DFT results

[r2SCAN meta-GGA] Fe0.56Hf0.18Ta0.1Si0.16 metallic glass (remark: a learned potential made the glass; this method failed its lab check): vibrational thermal conductivity κ_vib (300 K) = 0.48 W/mK
[r²SCAN+rVV10] amorphous hafnium aluminum oxynitride (Al/(Hf+Al) = 0.28, N/(N+O) = 0.5) (remark: a learned potential made the glass): volumetric mass density = 8.50 g/cm^3
[r²SCAN+rVV10] amorphous silicon barium yttrium oxynitride (Ba/(Si+Ba+Y) = 0.21, Y/(Si+Ba+Y) = 0.06, N/(N+O) = 0.6) (remark: a learned potential made the glass): volumetric mass density = 3.76 g/cm^3
[r²SCAN+rVV10] a-B-H-C-N (12 at.% H, 7 at.% C and 7 at.% N, balance B, density 2.340 g/cm³) (remark: a learned potential made the glass): Young's modulus = 320.460 GPa, mean coordination number ⟨r⟩ = 5.338, mean bond length ⟨d⟩ = 1.742 angstrom, ΔE_form = 0.063 eV per atom, p = 1.787 GPa